Calculated properties

Formula & Space group & System & Theory & Remark & Result \\
\hline
NH$_2$NH on Ru(0001) with 9.8 preadsorbed F atoms per nm² & - & supercell area of 1.02 nm² & optB88-vdW//rev-vdW-DF2 & the same calculation in rev-vdW-DF2 missed its lab check on clean surfaces & formation energy (against NH3(g) and H2(g)) -0.54 eV; change in adsorption energy from the clean surface (positive if weaker) -0.62 eV \\
amorphous Al$_2$O$_3$ surface with an OH density of 7.2 nm⁻² & - & benzenethiol adsorbed, surface cell area 1.11 nm², p = 10 Pa & transition-state theory on HSE06-D3(BJ)//r²SCAN+rVV10 & not checked against measurements; one patch of a glass that a learned potential made; the slab has a lower form & log10 of the equilibrium fractional coverage by the intact molecule, ignoring reactions (250 °C) -2.7 \\
InGaZnO4 & P2/m & vacancy of Zn next to interstitial H, Ga and Zn ordered in rows, charge 0, spin 1/2, about C1 symmetry, nucleus: O with 1 Ga at 1.89 Å and 1 Zn at 2.00 Å, with the most spin & DD-PBE0 on HSE06 geometries & this charge is never the stable one & isotropic ¹⁷O hyperfine coupling a -46.9 MHz; axial ¹⁷O hyperfine coupling b (A∥ = a + 2b) -129 MHz; quadrupole coupling eQVzz/h of ¹⁷O -14.4 MHz; net spin on the atom (in its Voronoi cell) 0.871 electrons \\
Rh & - & vacancy-mediated Ge diffusion on the Rh sublattice, path: the lowest for long-range travel & r²SCAN & the same calculation in PBEsol missed its lab check & lowest principal value of the saddle's elastic dipole less the ground state's orientation average (positive if it expands the crystal) 0.6 eV; middle principal value of the saddle's elastic dipole less the ground state's orientation average (positive if it expands the crystal) 1.8 eV; highest principal value of the saddle's elastic dipole less the ground state's orientation average (positive if it expands the crystal) 11.1 eV \\
lanthanum-doped Al$_{0.83}$Sc$_{0.17}$N, rocksalt phase, doping level 4.17% of cation sites & - & σ = 0, single SQS configuration, Al$_{38}$Sc$_8$La$_2$N$_{48}$ & r²SCAN & the same calculation in r2SCAN+rVV10 missed its lab check & energy relative to the wurtzite phase 373.1 meV per formula unit \\
NH$_2$/OH/NH-terminated amorphous Si$_2$N$_2$O (1.7, 3.4 and 3.4 groups/nm², respectively) & - & methylsilane adsorbed, surface cell area 1.18 nm² & r²SCAN+rVV10 & one patch of a glass that a learned potential made; the slab has a lower form & shortest distance from the molecule's H to the surface's H 2.03 Å; net Bader charge of the adsorbed molecule 0.01 e \\
In-Ga-O in the amorphous phase (In:Ga at. ratio 1:5) & - & Ga atom (neighbours O at 1.81, 1.85, 1.90 and 2.00 Å; nearest metal Ga at 2.98 Å; 2.03 Å from the defect) at an O vacancy (charge +1; the missing O was bonded to 1 In and 2 Ga; nearest metals Ga at 1.8 Å, Ga at 2.0 Å, In at 2.1 Å, Ga at 3.6 Å and Ga at 3.6 Å) & r²SCAN & a learned potential made the glass; this form is never the stable one in HSE06 & net s spin on the atom (in its PAW sphere) 0.004 electrons; net p spin on the atom (in its PAW sphere) 0.007 electrons; net d spin on the atom (in its PAW sphere) 0.005 electrons \\
organosilicate glass (SiCOH) with two methyl groups to three Si (modelled as Si27C18O45H54) & - & reaction Si-CH3 + H2 → Si-H + CH4 of one molecule with one Si-CH3 bond, at one 1.83 Å bond picked for a low transition state, with the attacked Si bonded to 3 O and 1 C, and the leaving C to 3 H and 1 Si at angles of 110°, 111° and 113° to the bond & r²SCAN on r²SCAN+rVV10 geometries & barely checked against measurements; the glass is a bond-switching model; other bonds change too; probably about 0.2 eV too low, to judge by coupled cluster on molecules & transition-state energy (relative to the free gas and the empty glass) 2.91 eV; activation barrier (from the molecule's lowest state beside the bond) 2.87 eV \\